Calculations on the band of the bend of NH bonded to two Hf and Mo (the higher in wavenumber of 2 such; one mode per cell) at the reacting site after the step N-H* + MoO2Cl2 → N-MoO2Cl* + HCl on aminated monoclinic HfO$_{2}$(001) with 3.8 bridging NH$_{2}$ and 3.8 bridging OH per square nanometre (cell covering 1.1 square nanometres) with r2SCAN+rVV10 (remark: not checked against measurements; the product may have lower forms) yield an out-of-plane IR intensity per cell of 11 km/mol.
Calculations on interstitial Zn in orthorhombic Sb2Se3 [Pnma] with r2SCAN+rVV10 yield a Bader charge of the Zn atom in charge state +2 of 0.81 e and a Bader charge of the Zn atom in charge state 0 of 0.63 e.
Calculations on a Ga atom (bonded to 4 O; 3.39 Å from the defect) at an O vacancy holding two H (charge 0; as two H on metals; the missing O was bonded to 3 Ga; nearest metals Ga at 1.9 Å, Ga at 2.0 Å, Ga at 2.1 Å, Ga at 3.7 Å and Ga at 3.9 Å) in a-InGaO (In:Ga = 1:5) with r2SCAN meta-GGA (remark: such values missed their lab check; a learned potential made the glass) yield a C_Q (e²qQ/h) of ⁷¹Ga of 19.7 MHz and a quadrupole asymmetry parameter η of 0.71.
Calculations on a Zn atom (bonded to 4 O; 2.31 Å from the defect) at an O vacancy holding one H (charge +1; as H on metal; the missing O was bonded to 4 Zn; nearest metals Zn at 1.9 Å, Zn at 2.0 Å, Zn at 2.2 Å, Zn at 2.3 Å and Zn at 2.7 Å) in a-InZnO (In:Zn = 1:5) with r2SCAN meta-GGA (remark: such values missed their lab check; a learned potential made the glass; the sign means little, as η is near 1) yield a ⁶⁷Zn quadrupolar coupling constant C_Q of -27.1 MHz and a quadrupole asymmetry parameter η of 0.93.
Calculations on Mn$_{\mathrm{i}}$ diffusion in cubic nickel silicide (Ni$_{3}$Si) [No. 221] with optB86b-vdW on r2SCAN geometries (remark: not checked against measurements) yield an E$_{m}$ in the (100) plane of 0.66 eV, a migration barrier in all three dimensions of 1.26 eV, a highest saddle-point energy along the Mn diffusion path relative to bulk Mn of 4.27 eV, a true interstitial energy above the ground-state configuration on a host lattice site of 0.55 eV and a diffusion barrier between interstitial sites, excluding paths that rest on a host atom's site of 0.92 eV.
With optB88-vdW//rev-vdW-DF2, we obtain for RhCp(CO) adsorbed on Rh(100) (remark: the same calculation in rev-vdW-DF2 missed its lab check; a ligand is bound by another atom than usual; an adsorbate's ring lies on the surface, and has nearly left its metal) an energy of formation from Rh(s), CH$_{4}$(g), H$_{2}$O(g) and H$_{2}$(g) of 5.05 eV.
With r2SCAN+rVV10, we obtain for Pt(MeCp)Me3 adsorbed on fluorinated bixbyite In2O3(111), with 3.4 bridging F per nm² (coverage 0.56 per nm², intact) a Bader net charge on the adsorbed molecule or its fragments of 0.11 e and a shift in the local vacuum level above the surface upon adsorption of -0.48 eV.
Calculations on cubic lithium fluoride (LiF) [No. 225] (pure shear stress on the (110) plane in the [1$\bar{1}$0] direction) with r2SCAN meta-GGA yield a lowest phonon frequency at 7% shear strain (small-supercell wavevectors, translational modes excluded, negative if imaginary) of 5.97 THz and a lowest phonon frequency at 10.5% shear strain (small-supercell wavevectors, translational modes excluded, negative if imaginary) of 2.35 THz.